DFT results

We ran r2SCAN-D4/SMD//B3LYP-D4 on the Ta–N bond-breaking step in wet etching of surface-oxidized tantalum nitride by aqueous H₂O₂ (TaO(OH)₂-NHTaO(OH)₂ cluster, no O–O scission) (microsolvated by 3 extra waters, 1 mol/L etchant, metal binds the entering ligand first) (remark: this method missed its lab check; the change with temperature is unreliable; rough, as its top isn't a saddle; the metal has fewer neighbors than in many solids, so may react far more easily than its film; the metal may hold too few waters; ωB97M-V's barriers on metals are below measured ones; forms with a further bridge, which can be much lower, were left out) and found that its log10 of the Eyring rate per bond in s⁻¹ (80 °C, 1 mol/L of etchant) is 9.0. When the aqueous cleavage of the As-O bond of As(OH)2-OAs(OH)2 (a cluster model of the native oxide of a III-V compound of As) by acid hydrolysis with H3O⁺ (with 3 extra explicit water molecules and 1 M etchant, via an associative route) is calculated with PBE0-D3(BJ)/SMD//B3LYP-D4 (remark: this method missed its lab check; the change with temperature is unreliable; probably too high, as the hydronium must stay beside the bond), the log10 of the Eyring rate per bond in s⁻¹ (80 °C, 1 mol/L of etchant) is 2.6 and the log10 of the Eyring rate per bond in s⁻¹ (160 °C, 1 mol/L of etchant) is 2.9. We ran LC-ωPBE-D3(BJ)/SMD//B3LYP-D4 on the aqueous cleavage of the Si-N bond of Si(NHSiH3)2(OH)-NHSiH3 (a cluster model of silicon nitride) by H3PO4 with H3O⁺ (3 further explicit waters, etchant at 1 mol/L, its parts already together, associative path) (remark: this method missed its lab check; the change with temperature is unreliable; ωB97M-V's Si-N barriers are far below those from measured etch rates) and found that its log10 of the Eyring rate per bond in s⁻¹ (80 °C, 1 mol/L of preassociated etchant) is 6.8 and its log10 of the Eyring rate per bond in s⁻¹ (160 °C, 1 mol/L of preassociated etchant) is 6.0. We ran ωB97M-V/C-PCM//B3LYP-D4 on B–O bond cleavage in the borosilicate glass cluster model [B(OH)F₂-OSiH₃]⁻ by HF₂⁻ in aqueous solution (explicit solvation by 3 extra waters, 1 molar etchant, dissociative channel) (remark: this method missed its lab check; the change with temperature is unreliable; continuum solvation is poor at so high a charge; rough, as its top isn't a saddle) and found that its log10 of the Eyring rate per bond in s⁻¹ (80 °C, 1 mol/L of etchant) is -2.5. We ran r2SCAN-D4/SMD//B3LYP-D4 on the cleavage of the Ge–Cl bond in Ge(OH)₃-Cl by aqueous H₃PO₄ (with 3 extra explicit water molecules and 1 M etchant, via an associative route) (remark: this method missed its lab check; the change with temperature is unreliable) and found that its log10 of the Eyring rate per bond in s⁻¹ (80 °C, 1 mol/L of etchant) is 8.1 and its log10 of the Eyring rate per bond in s⁻¹ (160 °C, 1 mol/L of etchant) is 7.0. When Ge-H bond cleavage in Ge(SiH₃)₃-H (SiGe cluster model) by aqueous HF (3 additional explicit water molecules, 1 M etchant, direct pathway without adduct formation) is calculated with DLPNO-CCSD(T)/CBS//B3LYP-D4 plus ωB97M-V/SMD solvation (remark: this method missed its lab check; the change with temperature is unreliable; ωB97M-V's barriers for Ge and SiGe are far above those from measured etch rates), the log10 of the Eyring rate per bond in s⁻¹ (80 °C, 1 mol/L of etchant) is -13.3. We ran LC-ωPBE-D3(BJ)/SMD//B3LYP-D4 on the cleavage of the Si-N bond in SiF₃-NHSiH₃ (a Si3N4 model cluster) by aqueous F⁻ (1 further explicit water, etchant at 1 mol/L, associative path) (remark: this method missed its lab check; the change with temperature is unreliable; another path, with a much lower barrier, may be taken instead; with so few waters the separated reactants lie too high, so the etchant seems too reactive; ωB97M-V's Si-N barriers are far below those from measured etch rates) and found that its log10 of the Eyring rate per bond in s⁻¹ (80 °C, 1 mol/L of etchant) is 2.6. We ran PBE0-D3(BJ)/SMD//B3LYP-D4 on the aqueous reaction of the F⁻ ion with Si(OH)₃-OB(OH)₂ (a cluster representing borosilicate glass) that breaks the Si-O bond (with 3 extra explicit water molecules and 1 M etchant, via an associative route) (remark: this method missed its lab check; the change with temperature is unreliable) and found that its log10 of the Eyring rate per bond in s⁻¹ (80 °C, 1 mol/L of etchant) is 4.0.